{"compound": "ZnInGaO4", "space_group": "R3m", "system": "ordered model", "method": "r2SCAN", "nearest-neighbor Ga–O distance (3 O atoms) [Å]": 1.92, "longitudinal force constant ΦL(Ga–O) for the 3 O atoms nearest to Ga [eV/Å²]": 7.7, "interatomic distance r(Ga–O) to the 4th closest O atom [Å]": 1.95, "Ga–O stretching force constant for the 4th nearest O atom [eV/Å²]": 5.6, "interatomic distance r(Ga–O) to the 5th closest O atom [Å]": 1.97, "Ga–O stretching force constant for the 5th nearest O atom [eV/Å²]": 5.3}